1. HfTi2TaN4 (Cmcm): r²SCAN calculated band gap 0.00 eV
2. Cs8KYZr3Sb8 (C2): HSE calculated band gap 1.06 eV
3. PbDyBi3Si3O13 (P6_3): r²SCAN (remark: 4f levels left out) calculated band gap 4.30 eV
4. Ti4Ta2O13 (C2/c): r2SCANh calculated band gap 3.36 eV